Computed values

| formula | case | functional | remark | ΔE_uptake of the ligand [eV] |
|---|---|---|---|---|
| fluorinated (-111) facet of m-ZrO2 carrying 18.0 F per square nanometre | reaction Zr* + F* + C2H6(g) → Zr(C2H5)* + HF(g) at a top Zr atom (originally bonded to 6 F; already out on the surface, 6.4 Å from its lattice site), with surface reconstruction, 1.33 nm² surface cell | r²SCAN+rVV10 | not checked against measurements; includes a rearrangement of the surface; the surface has many rebuilt forms, and lower ones may exist; the surface is metastable, as it has a lower form | 2.26 |
| AlF3 in amorphous form | reaction Al* + pyridine(g) → Al(py)* (py = pyridine) at a top Al atom (originally bonded to 5 F), 1.39 nm² supercell | rev-vdW-DF2//r²SCAN+rVV10 | not checked against measurements; one site of one small amorphous model | -1.22 |
| GaF3(01-12) with one added GaF3 unit | reaction Ga* + NH3(g) → Ga(NH3)* at the added Ga atom (originally bonded to 6 F), 2.01 nm² cell | HSE06-D3(BJ)//r²SCAN+rVV10 | not checked against measurements | -1.86 |